DFT results

ZnGa2GeN4 (Pmn21), (110) surface, against: GaN; band alignment in DD-RSH-CAM (as a correction to r2SCAN+rVV10); conduction band discontinuity ΔEc relative to GaN calculated with DD-RSH-CAM -0.01 eV; valence band barrier ΔEv for holes from GaN calculated with DD-RSH-CAM 0.07 eV; DD-RSH-CAM limiting barrier height for carriers from GaN -0.01 eV